Calculated properties

* rutile SnO2 (P42/mnm), Al on Sn's site, charge +1, spin 1, about C1 symmetry, nucleus: Sn with 6 O at 2.06 to 2.09 Å, 3.68 Å from the atom with the most spin: PBEsol on HSE06 geometries (remark: not a gapped ground state in this method) Voronoi spin population of the atom -0.002 electrons
* silicon (Si), C interstitial complexed with substitutional Sn, charge +1, spin 1/2, about Cs symmetry, nucleus: Si with 4 Si at 2.33 to 2.36 Å, 3.2 Å from the atom with the most spin, mean of 2 alike: PBEsol on HSE06 geometries (remark: sensitive to the k-mesh) Voronoi spin population of the atom 0.023 electrons
* baddeleyite-type hafnium oxide, substitutional Mn on the Hf site, charge 0, spin 3/2, about C1 symmetry, nucleus: Mn with 6 O at 1.84 to 2.16 Å, part of the defect and with the most spin: DD-PBE0 on HSE06 geometries Voronoi spin population of the atom 3.062 electrons
* 4H-silicon carbide (P6₃mc), C monovacancy complexed with substitutional F on the C site, 4H polytype, charge +2, spin 1/2, on the quasi-cubic site of C and the quasi-cubic site of C, about C1 symmetry, nucleus: F with 2 Si at 1.88 to 1.90 Å, part of the defect, 3.73 Å from the atom with the most spin: r²SCAN on HSE06 geometries Voronoi spin population of the atom -0.004 electrons
* α-quartz silica (P3₂21), substitutional Sn on the Si site, charge -1, spin 1/2, about C1 symmetry, nucleus: Sn with 4 O at 1.98 to 2.07 Å, part of the defect and with the most spin: r²SCAN on HSE06 geometries (remark: a lower, rearranged state exists) Voronoi spin population of the atom 0.437 electrons
* diamond (carbon), substitutional F, charge +2, spin 1/2, about C3v symmetry, nucleus: C with 4 C at 1.53 to 1.57 Å, 2.31 Å from the atom with the most spin, mean of 6 alike: r²SCAN on HSE06 geometries Voronoi spin population of the atom 0.010 electrons
* HfZrO4 (Pc), Sb on Hf's site, polar orthorhombic phase, Hf and Zr in alternate (001) planes, charge -2, spin 1/2, about C1 symmetry, nucleus: Zr with 7 O at 2.08 to 2.29 Å, 3.33 Å from the atom with the most spin: DD-PBE0 on HSE06 geometries (remark: this charge is never the stable one; a lower, rearranged state exists) Voronoi spin population of the atom 0.251 electrons
* germanium (Ge), substitutional N, at the measured lattice, charge 0, spin 1/2, about C3v symmetry, nucleus: Ge with 1 N at 2.12 Å and 3 Ge at 2.49 to 2.50 Å, with the most spin, mean of 3 alike: PBEsol on HSE06 geometries (remark: probably depends on the cell's size; sensitive to the k-mesh) Voronoi spin population of the atom 0.065 electrons
* zircon-type hafnium silicate, O monovacancy complexed with substitutional N on the O site, charge 0, spin 1/2, about Cs symmetry, nucleus: Si with 1 N at 1.63 Å and 2 O at 1.64 Å, with the most spin: DD-PBE0 on HSE06 geometries (remark: this charge is never the stable one) Voronoi spin population of the atom 0.463 electrons
* β-silicon nitride, substitutional Mn on the Si site, charge 0, spin 3/2, about Cs symmetry, nucleus: Si with 4 N at 1.69 to 1.74 Å, 2.97 Å from the atom with the most spin, mean of 2 alike: DD-PBE0 on HSE06 geometries Voronoi spin population of the atom 0.017 electrons
* anatase TiO2 (I41/amd), Al on Ti's site, charge +1, spin 1, about Cs symmetry, nucleus: Al with 6 O at 1.87 to 2.06 Å, part of the defect, 1.98 Å from the atom with the most spin: PBEsol on HSE06 geometries (remark: a lower, rearranged state exists) Voronoi spin population of the atom -0.010 electrons
* wurtzite GaN (P63mc), Mn on Ga's site, charge +2, spin 1, about C3v symmetry, nucleus: Mn with 4 N at 1.81 Å, part of the defect and with the most spin: r²SCAN on HSE06 geometries Voronoi spin population of the atom 1.989 electrons
* indium phosphide (InP), P monovacancy, charge 0, spin 1/2, about D2d symmetry, nucleus: P with 4 In at 2.55 to 2.57 Å, 2.57 Å from the atom with the most spin, mean of 8 alike: r²SCAN on HSE06 geometries (remark: this charge is never the stable one; a mean over unlike nuclei or directions) Voronoi spin population of the atom 0.042 electrons
* monoclinic zirconia, substitutional Cl on the O site, charge 0, spin 1/2, on the O site with 3 Zr at a mean 2.09 Å, about C1 symmetry, nucleus: Zr with 7 O at 2.03 to 2.32 Å, 4.02 Å from the atom with the most spin: DD-PBE0 on HSE06 geometries Voronoi spin population of the atom 0.024 electrons
* gallium arsenide (GaAs), As monovacancy, charge 0, spin 1/2, about Cs symmetry, nucleus: Ga with 4 As at 2.45 to 2.46 Å, 4.14 Å from the atom with the most spin, mean of 2 alike: PBEsol on HSE06 geometries (remark: this charge is never the stable one) Voronoi spin population of the atom 0.027 electrons
* cubic yttrium oxide (Ia-3), H interstitial, charge 0, spin 1/2, about C3 symmetry, nucleus: Y with 6 O at 2.26 to 2.33 Å and 1 H at 2.44 Å, 2.44 Å from the atom with the most spin, mean of 4 alike: DD-PBE0 on HSE06 geometries (remark: this charge is never the stable one) Voronoi spin population of the atom -0.002 electrons